Calculated properties

Si-terminated fluorite CoSi2(111) / C11b WSi2(110) junction, bottom-up layer order, 4:3 surface-cell ratio, up to 2.3% applied strain, close-packed rows parallel | r²SCAN (remark: this method missed its lab check; an idealized interface) | work of adhesion Wad of the CoSi2 (lower)/WSi2 (upper) interface 2.45 J m-2
fcc Ir(111) / δ-Ni2Si(010) junction, written bottom/top, 11:2 surface unit cells matched, mismatch strain up to 2%, each crystal twisted by 1° from the previous one (close-packed rows) | r²SCAN (remark: this method missed its lab check; an idealized interface) | work of adhesion between lower iridium and upper Ni2Si 4.27 J m-2